MACE-MPA-0 (machine-learned potential) predicts that Pd5SbGe [P4/mmm] has a modulus of rigidity (Hill average) of 43.30 GPa, a Young's modulus E in the Hill approximation of 117.4 GPa, a stiffness matrix element C11 of 179.4 GPa, a stiffness matrix element C12 of 114.8 GPa, a stiffness matrix element C13 of 112.5 GPa and a stiffness matrix element C33 of 178.9 GPa.